Ca2Ge3O8 (space group C2/m)
functional: DFT (PBEsol)
density: 4.67 g/cm³
energy above competing phases: 1 meV/atom